* tetragonal V-Mo-Cr compound V5Mo4Cr [P4/mmm]: DFT-r2SCAN ⟨q_Bader⟩(V) 0.60 e, ⟨q_Bader⟩(Mo) -0.66 e, ⟨q_Bader⟩(Cr) -0.35 e
* monoclinic C12H4B2Br2Cl4 [C2/c]: r2SCAN+rVV10 carbon 2p occupation number per atom 3.0, hydrogen 1s occupation number per atom 0.7, occupied H 1s band centre relative to the VBM -5.59 eV, boron 2p occupation number per atom 2.0, bromine 4p occupation number per atom 5.2, occupied Br 4p band centre relative to the VBM -2.00 eV
* hexagonal strontium nickel arsenide SrNiAs [P-6m2]: DFT-r2SCAN absorption cross section per unit volume of a small sphere in water from 400 to 700 nm 31 μm²/μm³, absorption cross section per unit volume of a small sphere in water from 700 to 1350 nm 5.6 μm²/μm³
* Sc10C3Sb4 [I4/mmm]: DFT-r2SCAN ⟨q_Bader⟩(Sc) 1.51 e, ⟨q_Bader⟩(C) -2.35 e, ⟨q_Bader⟩(Sb) -2.00 e
* tetragonal Y-Ru-Ir compound Y4RuIr3 [I4/mmm]: DFT-r2SCAN DOS at E_F with SOC 0.37 per eV per atom, atomisation energy per atom including spin-orbit effects 5.92 eV/atom
* hexagonal Hf-Zr-Ga compound Hf3Zr2Ga3 [P6_3/mcm]: DFT-r2SCAN distance between the nearest hafnium and gallium atoms 2.74 Å, distance between the nearest zirconium and gallium atoms 2.85 Å
* orthorhombic Ag-Zn compound AgZn2 [Cmcm]: DFT-r2SCAN resistivity × MFP, worst axis 10.9 ×10⁻¹⁶ Ω m²
* Y4Pd3Au [Pmm2]: DFT-r2SCAN reflectance at 450 nm 45 %, reflectance at 550 nm 52 %, reflectance at 633 nm 53 %, reflectance at 650 nm 54 %
* EuNp(PO4)2 [P-1]: r2SCAN+U absolute local spin moment on Eu including SOC 6.28 Bohr magnetons, absolute local spin moment on Np including SOC 3.05 Bohr magnetons, spin contribution to the total magnetic moment with SOC 9.85 μB per formula unit
* orthorhombic magnesium zinc vanadium oxide Mg14ZnVO16 [Pmmm]: r2SCAN+U energy above hull (E_hull) 26 meV/atom, density ρ 3.94 g/cc
* triclinic CsHI3 [P-1]: r2SCAN+rVV10 formation energy -0.73 eV/atom
* hexagonal scandium manganese germanide ScMn6Ge6 [P6/mmm]: DFT-r2SCAN zz component of the Sc electric-field-gradient tensor in its principal axis system -0.85 ×10²¹ V/m², asymmetry parameter η of the Sc EFG tensor 0.00, modulus of the scandium nuclear quadrupole coupling e²Qq/h 4.51 MHz, highest pure quadrupole resonance frequency of scandium 0.967 MHz, zz component of the Mn electric-field-gradient tensor in its principal axis system -4.86 ×10²¹ V/m², asymmetry parameter η of the Mn EFG tensor 0.66
* monoclinic GeAs2O4 [P2_1/c]: DFT-r2SCAN energy above hull (E_hull) 147 meV/atom, cohesion energy 4.23 eV/atom, density ρ 4.24 g/cc
* orthorhombic La-Pd-Al compound La2Pd2Al [Immm]: DFT-r2SCAN aluminum 3p occupation number per atom 2.1, aluminum 3p band centre (filled states only, Fermi level at zero) -1.99 eV
* trigonal lanthanum yttrium neptunium oxide LaYNpO6 [P-31c]: r2SCAN+U V/N 15.8 A^3/atom
* monoclinic Ca-Ag-Ga compound Ca3Ag3Ga [C2/m]: DFT-r2SCAN zz component of the Ga electric-field-gradient tensor in its principal axis system 5.29 ×10²¹ V/m², asymmetry parameter η of the Ga EFG tensor 0.08, modulus of the gallium nuclear quadrupole coupling e²Qq/h 21.9 MHz, highest pure quadrupole resonance frequency of gallium 10.9 MHz
* rhombohedral Y9InSi3S21 [R3]: DFT-r2SCAN V/N 21.2 A^3/atom
* orthorhombic tantalum ruthenium arsenide TaRuAs [Pnma]: DFT-r2SCAN tantalum 5d occupation number per atom 4.1, tantalum 5d band centre (filled states only, Fermi level at zero) -3.14 eV, ruthenium 4d occupation number per atom 7.4, ruthenium 4d band centre (filled states only, Fermi level at zero) -3.03 eV, arsenic 4s occupation number per atom 1.4, arsenic 4s band centre (filled states only, Fermi level at zero) -13.27 eV
* orthorhombic CeYbPo3 [Cmcm]: r2SCAN+rVV10 cerium 5d density of states at the Fermi energy per eV per cerium atom 0.096, cerium 4f density of states at the Fermi energy per eV per cerium atom 1.92, ytterbium 5d density of states at the Fermi energy per eV per ytterbium atom 0.11, ytterbium 4f density of states at the Fermi energy per eV per ytterbium atom 2.70, polonium 6p density of states at the Fermi energy per eV per polonium atom 0.35
* monoclinic palladium plutonium chloride PdPuCl6 [C2/m]: r2SCAN+rVV10 magnetic moment per atom 0.00 μB/atom
* Rb2Ca3Br8 [C2/m]: r2SCAN+rVV10 average Bader volume per Rb atom 28.8 Å3, average Bader volume per Ca atom 13.8 Å3, average Bader volume per Br atom 43.6 Å3
* orthorhombic Yb-Ru-Al compound YbRu2Al10 [Cmcm]: DFT-r2SCAN CIELAB lightness L* 80, a* value -1, CIELAB b* 0.00, chroma in the CIE L*a*b* colour space 1
* monoclinic MnInIBr2 [P2_1/m]: r2SCAN+U+rVV10 hole effective mass along the b axis 0.94 m0, hole effective mass at 4° from the a axis 1.1 m0, m_h at 4° to the (001) plane normal 8.3 m0
* orthorhombic ordered Ba2.5Sr0.5As2 [Immm]: r2SCAN+rVV10 formation energy -1.25 eV/atom
* orthorhombic Ca-Zn-Sn compound Ca2Zn5Sn [Cmcm]: DFT-r2SCAN wavelength of the dip in reflectivity 440 nm, reflectivity at the bottom of the spectral dip 52 %
* Rh3Be5 [Cmmm]: DFT-r2SCAN density of states at the Fermi level 0.12 per eV per atom
* orthorhombic K-Hg compound KHg2 [Imma]: DFT-r2SCAN Im ε_inter at ħω = 3 eV 13, Im ε_inter at ħω = 5 eV 2.8
* cubic rubidium sodium molybdenum chloride Rb2NaMoCl6 [Fm-3m]: r2SCAN+U+rVV10 magnetic transition temperature (MFA) 5.5 K, T_CW -17 K, total magnon bandwidth W_mag 1.9 meV, fastest spin-wave speed 1.5 km s⁻¹
* orthorhombic Sr-Ir-In compound SrIrIn3 [Imma]: DFT-r2SCAN CIELAB lightness L* 75, a* value 3, CIELAB b* -1, chroma in the CIE L*a*b* colour space 3
* monoclinic rhodium tin antimonide RhSnSb [P2_1/c]: DFT-r2SCAN V/N 21.7 A^3/atom
* hexagonal Co-Ir-Pt compound Co6IrPt [P-6m2]: DFT-r2SCAN DOS at E_F with SOC 0.78 per eV per atom, atomisation energy per atom including spin-orbit effects 4.95 eV/atom
* rhombohedral Cs2Pb(SeO3)2 [R-3m]: r2SCAN shifted to the HSE06 gap+SOC RI at 589 nm (polarization ⊥ c) 1.95, n_c(589 nm) 1.82